Calculations on In3NAs2 (P3m1, trigonal) with PBEsol yield a density of states within about 0.2 eV of the Fermi level of 0.132 states/eV per atom.